DFT results

With HSE06 hybrid DFT, we obtain for Ca₄Hf₃O₁₀ (I4/mmm) a formation enthalpy of -3.4 eV/atom. With PET-OMat-S (machine-learned potential), we obtain for HfPtMn (I4mm) a formation enthalpy of -0.5 eV/atom. Calculations on Co₂Ag₃Cu₃ (Amm2) with SCAN+rVV10 (remark: doubtful: it includes the strain energy of another functional's geometry) yield a formation enthalpy of 0.2 eV/atom. With rev-vdW-DF2, we obtain for HfZrVS6 (P312) a formation enthalpy of -1.4 eV/atom. Calculations on GeGa₂Te₄ (R3̄m) with PET-OMAD-S (machine-learned potential) (remark: doubtful: it includes the strain energy of another functional's geometry) yield a formation enthalpy of -0.2 eV/atom. Calculations on Ge₃SSe₃Te₂ (P3m1) with rev-vdW-DF2 yield a formation enthalpy of -0.1 eV/atom. With DFT-LDA, we obtain for PdPtNiTe₆ (P312) (remark: doubtful: it includes the strain energy of another functional's geometry) a formation enthalpy of -0.4 eV/atom. Calculations on Zn₃Hg₅S₈ (Pm) with PET-OMAD-S (machine-learned potential) yield a formation enthalpy of -0.4 eV/atom. With r²SCAN+rVV10, we obtain for Hf₃NiO (Cmcm) (remark: doubtful: it includes the strain energy of another functional's geometry) a formation enthalpy of -1.4 eV/atom. Calculations on Fe3CoPtNi (P4mm) with r2SCAN meta-GGA (remark: doubtful: it includes the strain energy of another functional's geometry) yield a formation enthalpy of -0.1 eV/atom. With HSE06 hybrid DFT, we obtain for CoPtAs (F4̄3m) (remark: doubtful: it includes the strain energy of another functional's geometry) a formation enthalpy of -0.3 eV/atom. With r2SCAN meta-GGA, we obtain for HfZr7C4P (R3m) a formation enthalpy of -0.9 eV/atom. With DFT (PBEsol), we obtain for Co₃Cu₃Bi₂ (Amm2) a formation enthalpy of 0.3 eV/atom. With r2SCAN meta-GGA, we obtain for Co₇Cu (Fm3̄m) a formation enthalpy of 0.0 eV/atom. Calculations on Fe₃Ru₂Pt₄Ni₃ (P2/m) with DFT (PBEsol) (remark: not the ground state) yield a formation enthalpy of 0.0 eV/atom. With HSE06 hybrid DFT, we obtain for Sr4Sb2S (I4/mmm) a formation enthalpy of -1.4 eV/atom. With DFT (PBEsol), we obtain for MgCdSTe (Amm2) a formation enthalpy of -0.7 eV/atom. Calculations on Mg₄Bi₂O (I4/mmm) with DFT-LDA (remark: doubtful: it includes the strain energy of another functional's geometry) yield a formation enthalpy of -1.0 eV/atom. With r2SCAN meta-GGA, we obtain for BaSrMg₂Ag₂ (Cmmm) a formation enthalpy of -0.2 eV/atom. Calculations on MnCo (P4/mmm) with WC (remark: not the ground state; doubtful: it includes the strain energy of another functional's geometry) yield a formation enthalpy of 0.0 eV/atom. With GAM, we obtain for HfSn₂SiO₈ (Pmmn) (remark: doubtful: it includes the strain energy of another functional's geometry) a formation enthalpy of -2.0 eV/atom. Calculations on Fe4Ga3Ge (P4/mmm) with TM (remark: doubtful: it includes the strain energy of another functional's geometry) yield a formation enthalpy of -0.1 eV/atom. With HSE06 hybrid DFT, we obtain for TaMoSi₃C₅ (R3m) (remark: doubtful: it includes the strain energy of another functional's geometry) a formation enthalpy of 0.1 eV/atom. Calculations on BaAuBi (P6₃/mmc) with PET-OMAD-S (machine-learned potential) yield a formation enthalpy of -0.8 eV/atom.